DFT results

Q: What does r2SCAN meta-GGA give for an O atom (bonded to 2 In, 1 Ga and 1 Zn; 3.20 Å from the defect) at an O vacancy holding one H (charge +1; as H on metal; the missing O was bonded to 1 Ga and 2 Zn; nearest metals Ga at 1.5 Å, Zn at 2.0 Å, Zn at 2.6 Å, Ga at 2.9 Å and Ga at 2.9 Å) in amorphous InGaZnO4 (cooled at 3 K/ps) (remark: not checked against measurements; a learned potential made the glass; includes a lasting rearrangement of the glass; without the cell's charged background, about 0.2 eV higher per unit of positive charge; with the core hole its sign may differ)?
A: The initial-state O 1s binding energy relative to the average for oxygen in the defect-free film is 0.58 eV and the initial-state contribution to the O 1s binding energy shift, referenced to the same atom with no defect present is 0.10 eV.